Simulation summary

1. WCu6O6F6 (space group R-3): HSE calculated minimum direct band gap 3.72 eV
2. Nb3YC3 (space group P4/mmm): r²SCAN crystallographic density Dx 6.93 g/cm^3, formation energy with respect to competing phases 146 meV per atom, cohesive energy per atom 7.10 eV/atom, DOS at the Fermi level 0.41 per eV per atom
3. Ti3Mn2N5 (space group P4/nmm): r²SCAN (remark: the magnetic order is undecided) magnetic moment per atom 0.23 Bohr magnetons per atom
4. VTi2O6 (space group P21): r²SCAN+U crystallographic density Dx 4.36 g/cm^3, formation energy with respect to competing phases 16 meV per atom